{"formula": "fluorinated monoclinic HfO₂(-111) with 18.3 × 10¹⁴ F atoms/cm²", "case": "one impact of a neutral 25 eV Ar atom, incident at 55° from the normal, on a line that passes 1.61 Å from F 1.2 Å above the top and 1.79 Å from F 0.3 Å above the top, slab at 0 K", "xc": "r2SCAN molecular dynamics", "remark": "one trajectory, not a mean", "final kinetic energy of the remaining atoms after 196 fs [eV]": 8.27, "ΔE_pot(t_end = 196 fs) [eV]": 7.58, "E_diss (damping into the surrounding solid, end of the 196 fs run) [eV]": 3.49}
{"formula": "amorphous InGaZnO4", "case": "reaction Zn-O + H2 → Zn-H + H-O of one molecule with one Zn-O bond, at one 1.97 Å bond picked for a low transition state, with the attacked Zn bonded to 4 O, and the leaving O to 2 Zn and 2 In at angles of 84°, 113° and 166° to the bond", "xc": "PBE0-D3(BJ) on r2SCAN+rVV10 geometries", "remark": "barely checked against measurements; a learned potential made the glass; probably about 0.2 eV too low, to judge by coupled cluster on molecules; the search is unsure in glasses with a metal; reducing the cations instead may be far more favourable", "TS energy (relative to the isolated molecule and bare glass) [eV]": 0.81, "reaction barrier measured from the molecule's most stable state beside the bond [eV]": 0.68}
{"formula": "amorphous oxide with a metal composition of In:Ga:Zn = 3:1:1", "case": "In atom (bonded to 5 O; 3.14 Å from the defect) at an O vacancy holding one H (charge +1; as H on metal; the missing O was bonded to 2 In, 1 Ga and 1 Zn; nearest metals Ga at 1.8 Å, Zn at 2.3 Å, In at 2.6 Å, In at 2.9 Å and In at 3.1 Å)", "xc": "r²SCAN", "remark": "not checked against measurements; a learned potential made the glass; without the cell's charged background, about 0.2 eV higher per unit of positive charge; with the core hole its sign may differ", "In 1s XPS binding energy shift (initial-state approximation) referenced to the mean of all In sites in the defect-free film [eV]": 0.39, "In 1s binding energy shift without final-state effects, relative to the same atom in the absence of the defect [eV]": -0.07}
{"formula": "amorphous oxide with a metal composition of In:Ga:Zn = 3:1:2", "case": "O atom (bonded to 4 In; 2.52 Å from the defect) at an O vacancy holding one H (charge -1; as H on metal; the missing O was bonded to 3 In and 1 Ga; nearest metals In at 2.0 Å, Ga at 2.1 Å, In at 2.2 Å, In at 2.2 Å and Zn at 3.3 Å)", "xc": "r²SCAN", "remark": "not checked against measurements; a learned potential made the glass; it may ionize in a larger cell; metals trap two of the electrons, and in HSE06 such forms are almost never as stable as charge +1; without the cell's charged background, about 0.2 eV higher per unit of positive charge; with the core hole its sign may differ", "O 1s XPS binding energy shift (initial-state approximation) referenced to the mean of all O sites in the defect-free film [eV]": -0.05, "O 1s binding energy shift without final-state effects, relative to the same atom in the absence of the defect [eV]": 0.02}
{"formula": "Hf(NH)I₂* + H* → Hf(NH)I* + HI* on HfN(100) (Hf/N termination)", "xc": "harmonic transition-state theory on r2SCAN+rVV10//rev-vdW-DF2", "remark": "the same calculation in rev-vdW-DF2 missed its lab check on barriers; a lower minimum lies just before the saddle; the saddle is mainly another motion than the bond's breaking; a reactant or product has no intact minimum", "log10 of the forward rate constant in s⁻¹ at 200 °C, per site at unit coverages": -22.4, "log10 of the forward rate constant in s⁻¹ at 300 °C, per site at unit coverages": -16.1, "log10 of the forward rate constant in s⁻¹ at 400 °C, per site at unit coverages": -11.6}
{"formula": "MgAl2O4 spinel", "sg": "Fd-3m", "case": "interstitial Ni", "xc": "r²SCAN", "QTAIM charge of the Ni atom with the defect in the +4 charge state [e]": 1.52, "QTAIM charge of the Ni atom with the defect in the +3 charge state [e]": 1.35, "QTAIM charge of the Ni atom with the defect in the +2 charge state [e]": 1.20, "QTAIM charge of the Ni atom with the defect in the +1 charge state [e]": 0.62, "QTAIM charge of the Ni atom with the defect in the 0 charge state [e]": -0.19, "QTAIM charge of the Ni atom with the defect in the -2 charge state [e]": -1.36}
{"formula": "C₂H₅ on Ru(0001) with 1.9 preadsorbed MeCp ligands per nm²", "case": "1.59 nm² cell", "xc": "optB88-vdW//rev-vdW-DF2", "remark": "the same calculation in rev-vdW-DF2 missed its lab check on clean surfaces; the clean surface's cell may differ in width", "adsorption energy difference from the bare surface (positive if weaker) [eV]": 0.16}
{"formula": "CH₃NH₂ on Al-terminated NiAl(100)", "xc": "optB88-vdW//rev-vdW-DF2", "remark": "the same calculation in rev-vdW-DF2 missed its lab check on binding energies", "Gibbs adsorption energy within the harmonic approximation at 200 °C and 10 Pa [eV]": -0.22, "Gibbs adsorption energy within the harmonic approximation at 300 °C and 10 Pa [eV]": 0.02, "Gibbs adsorption energy within the harmonic approximation at 400 °C and 10 Pa [eV]": 0.27}
{"formula": "[Hg(C₅H₇O₂)(OH)] in water", "case": "linear, singlet, ligand bound by 1 C; ligand, in any protonation state: acetylacetonate", "xc": "ωB97M-V/SMD//B3LYP-D4 with no outer waters", "HOMO energy [eV]": -9.507, "energy of the lowest unoccupied molecular orbital (which may be diffuse) [eV]": 0.209, "solvation energy ΔE_solv in implicit solvent [kJ/mol]": -107.6, "electric dipole moment (μ) [D]": 7.24}
{"formula": "dissociation Al(C₂H₅)(acac)* → Al(C₂H₅)* + acac* on the Al/Ru-terminated RuAl(110) surface", "case": "acac: acetylacetonate", "xc": "r2SCAN+rVV10//rev-vdW-DF2", "remark": "the same calculation in rev-vdW-DF2 missed its lab check; DFT didn't follow the whole path; the slab's lower magnetic state isn't used", "reaction barrier measured from the adsorbed reactant [eV]": 0.98}
{"formula": "amorphous SiO₂ with 4.1 × 10¹⁴ OH groups/cm²", "case": "reaction O-H* + O-GaCl2* → (O)2GaCl* + HCl (later ligand exchange; following O-H* + GaCl3 → O-GaCl2* + HCl; the grafted Ga is bonded to one O and one OH of the surface), 1.45 nm² cell", "xc": "HSE06-D3(BJ)//r2SCAN+rVV10 with a ωB97M-V cluster correction", "remark": "r2SCAN+rVV10 missed its lab check on barriers; one patch of a glass that a learned potential made", "activation energy [eV]": 1.45}
{"formula": "Pd2Si", "sg": "P-62m", "case": "Mg on Si's site, the lowest of the inequivalent sites, rich limits set by the pure elements or spontaneous vacancies, ignoring other compounds", "xc": "RPBE on r2SCAN geometries", "remark": "not checked against measurements", "defect formation energy of dissolved Mg, Pd-rich chemical potentials, bulk Mg reference [eV]": -1.86, "defect formation energy of dissolved Mg, Si-rich chemical potentials, bulk Mg reference [eV]": 0.12}